| Formula | Space group | Functional | Calculated electronic band gap [eV] |
|---|---|---|---|
| Sb8Se3 | #166 | rVV10 | 0.0 |